{"formula": "atomic Cl adsorbed on Al/Co-terminated CoAl(110) precovered with 3.3 CH3CH(CH2)CH3 per nm²", "case": "cell cross-section 0.91 nm^2", "xc": "RPBE//rev-vdW-DF2", "remark": "the same calculation in rev-vdW-DF2 missed its lab check on clean surfaces", "adsorption energy (negative values indicate binding) [eV]": -3.27, "ΔΔE_ads vs. clean surface (positive = weaker binding) [eV]": -0.03}
{"formula": "COOH(ads) → CO2(ads) + H(ads) on the Rh(100) surface", "xc": "rev-vdW-DF2", "remark": "not checked against measurements", "reaction energy with each species adsorbed separately [eV]": 0.10}
{"formula": "wurtzite GaN", "sg": "P63mc", "case": "Mo on Ga's site, charge +1, spin 1, about C3v symmetry, nucleus: Mo with 4 N at 1.97 to 2.02 Å, part of the defect and with the most spin", "xc": "r2SCAN on HSE06 geometries", "spin-up minus spin-down electron count in the atom's Voronoi cell [electrons]": 1.522}
{"formula": "polar o-Hf0.5Zr0.5O2 co-doped with cation-site La (12.5%) and anion-site F (6.25%)", "case": "σ = 0, Hf14Zr14La4O60F4 SQS (one configuration), monodomain, direction 1 = longest axis, direction 3 = +P defined from the fluorite structure", "xc": "HSE", "remark": "not checked against measurements", "elastic stiffness constant C11 [GPa]": 271, "elastic stiffness constant C22 [GPa]": 356, "elastic stiffness constant C33 [GPa]": 364, "elastic stiffness constant C23 [GPa]": 130, "elastic stiffness constant C13 [GPa]": 88, "elastic stiffness constant C12 [GPa]": 110}
{"formula": "aqueous oxidation of the Si-Sb bond of SiF3-SbH2 (a cluster model of antimony-doped silicon) by H2O2", "case": "extra explicit H2O: 3, etchant: 1 mol/L, reaction type: multistep oxidation", "xc": "PBE0-D3(BJ)/SMD//B3LYP-D4", "remark": "this method missed its lab check", "Gibbs energy change ΔG for forming the prereaction complex from the separated reactants at 25 °C [kJ/mol]": 32.2, "G_rel of the Si–O bond-forming, H-transfer transition state TS1 (25 °C, zero at separated reactants) [kJ/mol]": 35.2, "Gibbs free energy of the intermediate (adduct) relative to the separated reactants at 25 °C [kJ/mol]": 30.4, "G_rel of TS2 (Sb–O formation, Si–Sb and O–O scission, H-transfer, 25 °C, zero at isolated reactants) [kJ/mol]": 42.9, "Gibbs free energy of the product complex relative to the separated reactants at 25 °C [kJ/mol]": -400.5}
{"formula": "antipolar Pbca-Hf0.5Zr0.5O2 with 3.12% of the host cations replaced by yttrium and 3.12% by phosphorus", "case": "stress-free, Hf15Zr15YPO64 SQS supercell, one configuration", "xc": "r2SCAN+rVV10", "effective coordination number around P": 4.0, "mean bond length at P sites [Å]": 1.560, "effective coordination number around O": 3.2, "mean bond length at O sites [Å]": 2.100}
{"formula": "amorphous In-Ga-Zn-O (In:Ga:Zn = 3:1:1)", "case": "In atom (bonded to 5 O at 2.06 to 2.18 Å), melt-quench model no. 6, without defects", "xc": "r2SCAN with semicore states", "remark": "such values missed their lab check, which had only other elements; a learned potential made the glass", "¹¹⁵In quadrupolar coupling constant C_Q [MHz]": 121}
{"formula": "Zn-Hf co-doped wurtzite AlN with 16.7% Zn and 16.7% Hf on the cation sites", "case": "(0001) thin film, in-plane biaxial strain +3%, one Al32Zn8Hf8N48 quasirandom supercell, homogeneous ferroelectric switching along the path through the planar h-BN-like configuration", "xc": "GGA-PBEsol", "remark": "not checked against measurements", "barrier height for polarization switching [meV per formula unit]": 121.2, "total energy change on polarization reversal with the dopant configuration frozen [meV per formula unit]": -6.6, "ferroelectric polarization P_s along c, half of the total reversal 2P_s [μC cm⁻²]": 100.6}
{"formula": "the reaction Ti(CH3CH(CH3)O)3(CH3C(CH3)O)* → Ti(CH3CH(CH3)O)3* + CH3C(CH3)O* on Si/Ti-terminated Ti5Si3(0001)", "xc": "rev-vdW-DF2", "remark": "the program warned about an electronic state", "d_TS(Ti-O), breaking bond [Å]": 2.27, "imaginary frequency of the transition state (magnitude, rigid slab) [cm⁻¹]": 56, "net Bader charge of the adsorbate at the transition state [e]": -1.09, "zero-point energy correction to the forward activation energy [eV]": -0.06}
{"formula": "gas-phase protolysis Sc(Me-amd)3 + H2O2 → Sc(Me-amd)2(OOH) + HMe-amd", "case": "HMe-amd: N,N'-dimethylacetamidine, Me-amd: N,N'-dimethylacetamidinate", "xc": "r2SCAN-D4//ωB97X-D3(BJ)", "remark": "the same calculation in ωB97M-V missed its lab check on activation energies; the saddle lies below the separated products", "activation enthalpy at 298 K relative to the separated reactants on the singlet surface [kJ/mol]": -75.3}
{"formula": "baddeleyite (O2Zr)", "case": "native Zr interstitial, total magnetic moment 0 μB for q = 0 and 1 μB for q = -1, metastable configuration at q = 0", "xc": "HISS", "remark": "a lower electronic state was found; one vibration describes it poorly; the host also self-traps holes; such values missed their lab check", "emission linewidth at 0 K for hole capture by the -1 charge state [eV]": 0.38}
{"formula": "HF-mediated Ga–N bond scission in the GaN model cluster GaCl2(H2O)-NH2 in water", "case": "3 extra explicit H2O, [etchant] = 1 M, incoming ligand coordinates to the metal first", "xc": "PBE0-D3(BJ)/SMD//B3LYP-D4", "remark": "this method missed its lab check; includes the metal's uptake of water; the metal may hold too few waters", "ΔG(INT) relative to isolated reactants (bond unbroken, new metal-bound group other than H₂O, T = 25 °C) [kJ/mol]": 13.8, "Gibbs energy of the Ga–N cleavage/H-transfer transition state TS2 at 25 °C relative to the reactants at infinite separation [kJ/mol]": 43.3}